compound & space group & system & method & remark & result \\
\hline
Ga$_{2}$Ti$_{3}$O & P4$_{1}$32 & Hg$_{Ga}$, 1 in every 8 substituted & OFR2 & doubtful: it includes the strain energy of another functional's geometry & substitution energy 1.1 eV \\
Au$_{2}$RhSc$_{3}$ (101) & P4/mmm & 9.4 Å thick layer & HSE06 hybrid DFT & - & calculated band gap 0.0 eV \\
NaLi2MoO3F3 & R3 & - & DFT-LDA & - & formation energy -2.8 eV per atom \\
WNb$_{3}$Se$_{8}$ & Cm & - & HSE06+D3(BJ) & - & calculated band gap 0.0 eV \\
MoCuO$_{4}$ (110) & Cmcm & 9.6 Å thick layer & HSE03 & doubtful: the run may have ended in a false, metastable or unconverged electronic or spin state & electron affinity 5.1 eV \\
Ni$_{3}$Pt$_{2}$CoFe$_{2}$ & P4mm & Cu$_{Co}$, 1 in every 4 substituted & DFT (PBEsol) & - & lattice constant a 3.701 Å; lattice constant c 7.015 Å; mean distance from the doped site to its 12 nearest neighbours 2.594 Å; change in volume per atom 0.277 % \\
ZnCuPt$_{2}$Sc$_{4}$ & C2/m & - & r2SCAN meta-GGA & - & lattice constant a 8.024 Å; lattice constant b 4.641 Å; lattice constant c 8.019 Å; density 8.233 g/cm³; mean distance to the nearest neighbour 2.814 Å; mean distance from Zn to its 8 nearest neighbours 2.861 Å \\
AlTi$_{2}$C MAX phase & - & Sn$_{Al}$, 25% Sn doping & HSEsol & - & density of states within about 0.4 eV of the Fermi level 0.265 states/eV per atom \\
FeCuBr$_{2}$I$_{2}$ & C2 & neutral He$_{i}$, 30 atoms/cell & r²SCANh & not the ground state & calculated widest gap near the Fermi level 1.323 eV; calculated gap between filled and empty levels 1.323 eV; net spin moment of the cell 25 μB; largest spin moment on one atom 3.840 μB \\
InNi$_{3}$ & Pm-3m & - & r2SCAN meta-GGA & - & net magnetic moment 0.2 μB per atom \\
ZnLa$_{2}$Si (010) & P2$_{1}$/m & 10.3 Å thick layer & vdW-DF3-opt1 & doubtful: it includes the strain energy of another functional's geometry & surface energy 1.1 J/m² \\
Y$_{6}$As$_{2}$PS$_{3}$ & P-1 & - & HISS & - & density of states within about 0.4 eV of the Fermi level 0.257 states/eV per atom \\
ScAg8Zn2 & C2/m & (110) surface, 4.0 Å film & PET-OMAD-S (machine-learned potential) & - & surface energy 1.3 J/m² \\
Be2HgZnSe4 & Cm & As substituting for Se (next to 3 Be and 1 Zn), 12.5% As & r²SCAN+D3(BJ) & - & calculated widest gap near the Fermi level 1.431 eV; calculated gap between filled and empty levels 0.000 eV \\
TiMnGa4 & P4/mmm & Hf substituting for Ti, 1 in 4 & r2SCAN meta-GGA & - & substitution energy 0.6 eV \\
Mg$_{3}$Se$_{2}$Te & Cc & - & DFT (PBEsol) & - & mean electron effective mass 0.18 electron masses \\